{"compound": "delafossite AlCuO2", "space_group": "R-3m", "method": "a thermal average over PBEsol's bands (fitted to HSE06's)", "electron conductivity effective mass (HSE06) [m0]": 0.709}